| crystal | system | theory | remark | result |
|---|---|---|---|---|
| SiH$_{3}$/Si-terminated Mo$_{3}$Si(110) with an Cl precoverage of 8.9 nm⁻² | A = 1.35 nm² | rev-vdW-DF2 | this method missed its lab check on clean surfaces; the layer rearranges into a higher form than its reference, and a lower one may exist | energy of formation from SiH$_{4}$(g) and H$_{2}$(g) 0.61 eV; weakening of adsorption relative to the clean surface (positive if weaker) 1.79 eV |
| Al(CH$_{3}$)$_{2}$ on Al/Ir-terminated IrAl(110) in the presence of preadsorbed fluorine (9.8 × 10¹⁴ atoms/cm²) | A = 1.02 nm² | r2SCAN+rVV10//rev-vdW-DF2 | the same calculation in rev-vdW-DF2 missed its lab check on clean surfaces; the surface itself rearranges; an adsorbed state may be short-lived; the layer has a lower arrangement that the search missed; the search may have missed a lower arrangement of the layer; may include a further rebuilding of the surface | E$_{form}$ (ref. Al(s), CH$_{4}$(g), H$_{2}$(g)) -1.57 eV |
| adsorbed CH$_{2}$CH$_{2}$I on Ru(0001) with preadsorbed Cl at 5.9 atoms/nm² | A = 1.02 nm² | optB88-vdW//rev-vdW-DF2 | the same calculation in rev-vdW-DF2 missed its lab check on clean surfaces | formation energy w.r.t. CH$_{4}$(g) + HI(g) + H$_{2}$(g) 0.95 eV |
| HCOO adsorbed at Ir(111) with 2.5 nm⁻² of pre-adsorbed Me-amd | 1.61 nm² cell, Me-amd: N,N'-dimethylacetamidinate | optB88-vdW//rev-vdW-DF2 | the same calculation in rev-vdW-DF2 missed its lab check on clean surfaces | formation energy w.r.t. H$_{2}$O(g) + CH$_{4}$(g) + H$_{2}$(g) 0.94 eV |
| Rh(100) with adsorbed CCCHO | - | optB88-vdW//rev-vdW-DF2 | the same calculation in rev-vdW-DF2 missed its lab check | formation energy w.r.t. CH$_{4}$(g) + H$_{2}$O(g) + H$_{2}$(g) 3.60 eV |
| near-interface Hf_Si in the HfO$_{2}$/Si(001) system | 2.7 Å into the Si from interface 2, the lower (001) face of Si against HfO2, at a site bonded to 4 Si, Fermi level at the VBM of Si, against hcp Hf and Si | DFT-r2SCAN | one site in one model; includes a wider rearrangement of the stack; its depth differs with its charge; not checked against measurements | ΔE$_{f}$, charge state +2 2.64 eV |
| SiH3SiH2SiH2 adsorbed on Si-terminated CoSi2(111) precovered with 2.7 Me-amd per nm² | 1.49 nm² cell, Me-amd: N,N'-dimethylacetamidinate | r2SCAN+rVV10//rev-vdW-DF2 | the same calculation in rev-vdW-DF2 missed its lab check on clean surfaces; the layer has a lower arrangement that the search missed | energy of formation from SiH$_{4}$(g) and H$_{2}$(g) -0.78 eV |
| extra H atom at an interstitial site near the amorphous La$_{2}$O$_{3}$/amorphous SiO$_{2}$ interface | 1.8 Å from interface 2 in a-La$_{2}$O$_{3}$, bonded to 1 O for q = +1 and to 3 La for q = -1, E$_{F}$ at the VBM of a-La$_{2}$O$_{3}$, relative to H$_{2}$ molecules | HISS | one site in one model; the H stays a proton, with its electrons on the stack's own atoms; not converged with the cell's size; not checked against measurements | ΔE$_{f}$, charge state 0 1.07 eV |